ZrTiNb2N4 (R3m, no. 160) (-1% biaxial strain in the (0001) plane) was studied in PET-OMat-S (machine-learned potential), where its energy relative to the unstrained cell equals 1.938 meV/atom and its mean in-plane stress, positive in tension equals -2.924 GPa.